DFT results

triclinic Ta<sub>2</sub>Se<sub>9</sub> (space group P-1, #2), neutral Se vacancy defect (Vac<sub>Se</sub>) (site 4 of 9), 44 atoms per supercell | r2SCAN+D3(BJ) (remark: doubtful: the cell, or its vacuum, may be too small for this result) | average outward relaxation of the first-neighbor shell around the defect: -0.211 Å | largest displacement of a host atom: 1.026 Å
tetragonal Ba<sub>2</sub>Nb<sub>5</sub>O<sub>9</sub> (space group P4/mmm, #123), Pb-on-Nb substitution (Pb<sub>Nb</sub>) (5-fold site), 1-in-10 replacement | PET-OMAD-S (machine-learned potential) | ΔE<sub>sub</sub>: 5.03 eV
tetragonal Hf<sub>5</sub>Te<sub>4</sub> (space group I4/m, #87), Sc-on-Hf substitution (Sc<sub>Hf</sub>) (13-fold site), 1-in-15 replacement | optPBE-vdW | density of states within about 0.4 eV of the Fermi energy: 0.627 states/eV per atom
CaHOF (space group Pmn21), (100) surface, 5.3 Å film | PBEsol | E<sub>vac</sub> − E<sub>CBM</sub>: 1.40 eV
orthorhombic MoReS<sub>3</sub>Te (space group Pmn2<sub>1</sub>, #31) | vdW-DF-cx | density of states within about 0.4 eV of the Fermi energy: 0.596 states/eV per atom
EuHBr (space group P4/nmm), Na substituting for Eu, 25% Na | LDA+U | cell spin magnetic moment: 20 μB | largest atomic spin magnetic moment: 6.557 μB
triclinic TaMo<sub>4</sub>Se<sub>10</sub> (space group P1, #1), W-on-Mo substitution (W<sub>Mo</sub>) (site 3 of 4), 1-in-8 replacement | r2SCAN+D3(BJ) | density of states within about 0.4 eV of the Fermi energy: 0.345 states/eV per atom
monoclinic Cd<sub>3</sub>Hg<sub>2</sub>ZnTe<sub>6</sub> (space group Pm, #6), neutral antisite Cd on the Te sublattice (Cd<sub>Te</sub>) (site 1 of 6), 24 atoms per supercell | optB88-vdW | calculated largest energy gap near the Fermi level: 0.258 eV | calculated ε(lowest unoccupied) − ε(highest occupied): 0.258 eV
hexagonal Ti<sub>5</sub>Co (space group P6<sub>3</sub>/mmc, #194), neutral Ti vacancy defect (Vac<sub>Ti</sub>) (12-fold site), Ti-rich limit, 36-atom supercell | MACE-MPA-0 (machine-learned potential) | formation energy: 1.36 eV
tetragonal CrAg<sub>8</sub> (space group I4/mmm, #139) | r2SCAN | density of states within about 0.4 eV of the Fermi energy: 0.280 states/eV per atom | largest atomic spin magnetic moment: 4.125 μB
cubic Ca<sub>2</sub>PtPd (space group Fm-3m, #225) | LDA | density of states within about 0.2 eV of the Fermi energy: 0.246 states/eV per atom | Fermi velocity averaged over the Fermi surface: 5.316 10⁵ m/s
hexagonal MgHf<sub>4</sub>InC<sub>2</sub> (space group P-6m2, #187), Cd-on-In substitution (Cd<sub>In</sub>), 1-in-4 replacement | HSE06 | ΔE<sub>sub</sub>: 0.74 eV
rhombohedral Hf<sub>2</sub>TaS<sub>3</sub>Se<sub>3</sub> (space group R3, #146), 2D sheet, 2L | HSE06+D3(BJ) | calculated bandgap: 0.00 eV
Na2MnTeO6 (space group R3), Cr substituting for Mn, 1 in 4 | PBEsol | ΔE<sub>sub</sub>: -0.15 eV
monoclinic InGa<sub>5</sub>Se<sub>2</sub>S<sub>4</sub> (space group Cm, #8), 2D sheet, 2L | r2SCAN+D3(BJ) | hole eff. mass (directional harmonic avg.): 5.541 mₑ
Ru5Co4Ni (space group P4/m) | MACE-MPA-0 (machine-learned potential) | K<sub>0</sub>: 262 GPa
orthorhombic ordered Ta<sub>0.5</sub>Nb<sub>1.5</sub>C (space group Pmn2<sub>1</sub>, #31), (100) slab, slab thickness = 4.6 Å | r2SCAN | WF: 3.58 eV
triclinic ZnMnSiO<sub>5</sub> (space group P-1, #2), neutral Si vacancy defect (Vac<sub>Si</sub>), 32 atoms per supercell | r2SCAN+rVV10 (remark: not the ground state; doubtful) | cell spin magnetic moment: 8 μB | largest atomic spin magnetic moment: 2.320 μB
YI3, sheet | HSEsol | calculated largest energy gap near the Fermi level: 4.080 eV | calculated ε(lowest unoccupied) − ε(highest occupied): 4.080 eV
Heusler MnRu2Ga (space group Fm-3m), In substituting for Ga, 1 in 8 | PBEsol+DMFT (remark: not the ground state) | highest long-lived on-site d-electron moment in the paramagnetic (PM) phase: 2.946 μB | maximum instantaneous local moment of a d shell: 3.252 μB
TiSe2, As substituting for Se in a sheet, 1 in 24 | r2SCAN | ΔE<sub>sub</sub>: 1.76 eV
trigonal TlCdInBr<sub>6</sub> (space group P312, #149), (11-20) slab, slab thickness = 7.0 Å | r2SCAN | surface energy σ: 0.11 J/m2
rhombohedral CaMg<sub>3</sub>Bi<sub>3</sub> (space group R-3, #148), neutral Mg vacancy defect (Vac<sub>Mg</sub>), 28-atom supercell, elemental reference states | HSE06 (remark: doubtful: it includes the strain energy of another functional's geometry) | formation energy: 1.06 eV
CaMgSbI (space group R-3m), sheet, 2 layers | HSE12+SOC | E<sub>vac</sub> − E<sub>CBM</sub>: 3.41 eV
MgScCu2 (space group P63/mmc), (10-10) surface, 3.8 Å film | r2SCAN+rVV10 | WF: 3.41 eV
orthorhombic Sr<sub>2</sub>Ca<sub>2</sub>SiGe (space group Imma, #74) | SevenNet-l3i5 (machine-learned potential) | polycrystalline shear modulus in the Voigt-Reuss-Hill approximation: 14.40 GPa | E<sub>Hill</sub>: 37.57 GPa | highest Γ-point phonon frequency of the simulation cell: 228.7 1/cm | ΔE<sub>mix</sub> vs. P4/nmm SrCaGe and P4/nmm SrCaSi: 0.854 meV atom⁻¹ | VRH Poisson's ratio: 0.304 | longitudinal wave speed c<sub>L</sub> in a polycrystal: 4.069 km/s
Sn3AsTe2 (space group C2/m), (001) surface, 6.6 Å film | HSE06 | calculated bandgap: 0.00 eV
phi-AgIn<sub>2</sub>, Ni-on-In substitution (Ni<sub>In</sub>), 1-in-16 replacement | MS0 (remark: doubtful: it includes the strain energy of another functional's geometry) | ΔE<sub>sub</sub>: 0.81 eV
Ta4AlB10 (space group P6/mmm) | HSE06 | C<sub>33</sub>: 426.9 GPa | C<sub>44</sub>: 118.3 GPa | VRH Poisson's ratio: 0.247
rhombohedral CoCu<sub>5</sub>Al (space group R3m, #160), (11-20) slab, slab thickness = 3.8 Å | r2SCAN+rVV10 | spin polarization ratio near the Fermi energy: -19.36 % | largest atomic spin magnetic moment: 2.115 μB
cubic PdAlPb (space group F-43m, #216) | PET-OMat-S (machine-learned potential) | volume per atom: 21.7 Å3/atom
Ba2AgZn3 (space group Fmmm), Li substituting for Ag, 1 in 4 | r2SCAN+SOC (remark: doubtful: it includes the strain energy of another functional's geometry) | ΔE<sub>sub</sub>: 0.58 eV